{"formula": "Cs2Ni3S4", "sg": "Fmmm, orthorhombic", "case": "(110) facet, 5.0 Å thin film", "xc": "HISS", "remark": "doubtful: the cells may differ in a second way, such as a distortion that only some of them made, so their differences needn't come from the stated change", "VBM depth below vacuum [eV]": 3.68}
{"formula": "Hf2Pt2S3Se5", "case": "freestanding sheet", "xc": "PBEsol", "remark": "doubtful", "VBM depth below vacuum [eV]": 5.44}
{"formula": "InGaTe3", "sg": "P21/c", "case": "(001) surface, 22.1 Å film", "xc": "HSE06", "VBM depth below vacuum [eV]": 5.56}
{"formula": "CsLuTe2", "sg": "R-3m, rhombohedral", "case": "(11-20) facet, 4.4 Å thin film", "xc": "r²SCAN+SOC", "VBM depth below vacuum [eV]": 4.89}
{"formula": "BaSrAgBi", "sg": "F-43m, cubic", "case": "(110) facet, 5.7 Å thin film", "xc": "HSEsol", "VBM depth below vacuum [eV]": 2.92}
{"formula": "Sn4GeS5Se5", "sg": "Cm, monoclinic", "case": "freestanding sheet, 2L", "xc": "rVV10", "remark": "doubtful", "VBM depth below vacuum [eV]": 6.49}
{"formula": "RbAgF2", "sg": "R-3m", "case": "(10-10) surface, 7.1 Å film", "xc": "LDA", "VBM depth below vacuum [eV]": 5.38}
{"formula": "LuVO3 perovskite", "case": "(001) facet, 5.1 Å thin film", "xc": "HSE06", "VBM depth below vacuum [eV]": 5.07}
{"formula": "AcHO2", "sg": "P21", "case": "(100) surface, 12.7 Å film", "xc": "PBEsol", "VBM depth below vacuum [eV]": 4.51}
{"formula": "ScIn2N3", "sg": "P3m1, trigonal", "case": "(11-20) facet, 3.5 Å thin film", "xc": "r2SCAN", "VBM depth below vacuum [eV]": 4.59}
{"formula": "monoclinic sodium hexafluoroscandate", "case": "(001) facet, 12.2 Å thin film", "xc": "HSE06", "VBM depth below vacuum [eV]": 9.06}
{"formula": "CdCl2", "sg": "R-3m", "case": "sheet, 2 layers", "xc": "rev-vdW-DF2", "VBM depth below vacuum [eV]": 8.12}